Simulation summary

crystal; system; method; remark; result
amorphous In-Ga oxide (In:Ga = 1:1); "O atom (bonded to 1 In and 2 Ga; 3.80 Å from the defect) at interstitial H (charge -1; as H on metal; nearest metals Ga at 1.6 Å, Ga at 2.5 Å, Ga at 2.5 Å, In at 2.9 Å and Ga at 3.2 Å)"; DFT (r2SCAN); "not checked against measurements; a learned potential made the glass; usually not the lowest form at this charge; without the cell's charged background, about 0.2 eV higher per unit of positive charge; with the core hole its sign may differ"; "initial-state O 1s binding-energy shift (relative to its element's mean in the defect-free film) -0.24 eV; initial-state O 1s binding-energy shift (relative to the same atom without the defect) 0.11 eV"
gaseous RuHCl2⁻; triplet, anion of: dichlorohydridoruthenium; B2GP-PLYP-D3(BJ)//ωB97X-D3(BJ); the singlet is spin-contaminated, so the true gap is probably about twice this; electronic energy of the singlet relative to the triplet 0.37 eV
clean Ru(0001); "reaction Ru(chd)(CO)3 → Ru(chd)(CO)3* (between the inhibitors; Ru(chd)(CO)3 = tricarbonyl(1,3-cyclohexadiene)ruthenium) at a full inhibitor layer of bis(dimethylamino)dimethylsilane (bound by SiMe2(NMe2)2 → SiC6H17N2* + ½ H2; 1.9 per nm²), surface cell area 1.57 nm²"; rev-vdW-DF2//r2SCAN+rVV10; "not checked against measurements; the inhibitors move aside, over an unknown barrier"; reaction energy (from the separated reactants to the adsorbed products) -1.37 eV
the gas-phase reaction Si(OMe)4 + HF → SiF(OMe)3 + MeOH; -; ωB97M(2)//PBE0-D3(BJ); not checked against measurements; reaction enthalpy at 298 K -34.9 kJ/mol
a-InGaZnO₄ model prepared by cooling at 270 K/ps; "O atom (bonded to 4 In; 3.27 Å from the defect) at an O vacancy (charge 0; the missing O was bonded to 2 In and 2 Zn; nearest metals In at 1.4 Å, Zn at 2.0 Å, Zn at 2.0 Å, Zn at 3.3 Å and Ga at 3.3 Å)"; DFT (r2SCAN); "not checked against measurements; a learned potential made the glass; the structure isn't a minimum in HSE06; includes a lasting rearrangement of the glass; with the core hole its sign may differ"; "initial-state O 1s binding-energy shift (relative to its element's mean in the defect-free film) 0.21 eV; initial-state O 1s binding-energy shift (relative to the same atom without the defect) 0.08 eV"
reactant complex of the gas-phase reaction Si(CH3)2(N(CH3)2)2 + cyclo[NHSiH2NHSiH2] → Si(CH3)2(N(CH3)2)(cyclo[NSiH2NHSiH2]) + HN(CH3)2; "singlet; second reactant: a molecular model of a silazane ring of two Si; surface modeled: silicon nitride"; ωB97X-D3(BJ); -; "N-Si distance (additional bond between the two reactants) 2.49 Å; N-Si Mayer bond order (additional bond between the two reactants) 0.20; total Hirshfeld charge on the first reactant's atoms 0.18 e"
intact O₂ molecule in the interstitial space of amorphous In–Ga–Zn oxide (In/Ga/Zn = 1/3/6); next to a void, where at charge 0 it settles as molecular O₂ in the triplet state, both O atoms lacking bonds to metal cations; DD-PBE0; "a learned potential made the glass; not checked against measurements, and a related check on crystals missed; one site in one model"; effective correlation energy U 0.03 eV
breakdown of Ni(CO)₂ already adsorbed on Al/Ni-terminated NiAl(110) into Ni(CO)* and CO*; -; rev-vdW-DF2; -; "Ni-C distance in the transition state (breaking bond) 2.50 Å; magnitude of the transition state's imaginary frequency (rigid slab) 93 cm-1; net Bader charge on the adsorbate in the transition state -0.75 e; zero-point correction to the forward barrier -0.01 eV"
dissociation of adsorbed SiHF into SiF* and H* on Si-terminated C54 TiSi₂(111); -; RPBE//rev-vdW-DF2; the surface itself rearranges; activation barrier from the adsorbed reactant 0.58 eV
single Ni atom on unsupported graphene with a six-carbon pore, one hexagon in size, whose 6 pore-edge atoms are substituted by O; -; rev-vdW-DF2 on r2SCAN+rVV10 geometries; "not checked against measurements; the saddle is unconfirmed; assumes that the spin changes freely"; "barrier to pass through the sheet from where it lands 1.41 eV; barrier to pass through the sheet from its deepest site 1.14 eV"
Al(CH3)F2 adsorbed on Mo(321); -; rev-vdW-DF2; -; "shortest bond from adsorbate Al to surface Mo 2.83 Å; shortest bond from adsorbate F to surface Mo 2.14 Å; Al-C bond length within the adsorbate 1.97 Å; C-H bond length within the adsorbate 1.10 Å; Al-F bond length within the adsorbate 1.83 Å"
gaseous SH; name: sulfanyl radical; binary-encounter-Bethe (BEB) theory on Hartree-Fock orbitals with an ωB97M-V threshold; not checked against measurements; "total electron-impact ionization cross section at 100 eV 3.77 Å²; total electron-impact ionization cross section at 200 eV 2.81 Å²; total electron-impact ionization cross section at 500 eV 1.57 Å²; total electron-impact ionization cross section at 1000 eV 0.929 Å²"